First-principles data

Calculations on CuZnRhO4 in Imma with optPBE-vdW yield a DOS within ~0.4 eV of EF of 0.652 states/eV per atom.
Calculations on ordered Zr0.625Ti0.375N in Cmm2 with vdW-DF3-opt1 yield a DOS within ~0.4 eV of EF of 0.388 states/eV per atom.
With r2SCAN+SOC, we obtain for BaLaTi2O5 in P4/mmm a DOS within ~0.4 eV of EF of 0.358 states/eV per atom.
Calculations on the point defect Pt_Ag in Ru6IrAg in P4/mmm (1 in 4) with r2SCAN-L yield a DOS within ~0.4 eV of EF of 1.164 states/eV per atom.
With BEEF-vdW, we obtain for Ba3Zn2Sn2Pb2 in Cm a DOS within ~0.4 eV of EF of 0.339 states/eV per atom.
Calculations on the neutral point defect V_P in NiSiP2 in P-4m2 (32-atom cell) with r2SCAN meta-GGA yield a DOS within ~0.4 eV of EF of 0.411 states/eV per atom.
Calculations on the neutral point defect Zn_Mo in MoRh2Zn in P4/mmm (32-atom cell) with r2SCAN meta-GGA yield a DOS within ~0.4 eV of EF of 0.531 states/eV per atom.
With DFT (PBEsol), we obtain for the point defect Mg_Ti (14-fold site) in Ti2Ni in Fd-3m (1 in 16) a DOS within ~0.4 eV of EF of 1.370 states/eV per atom.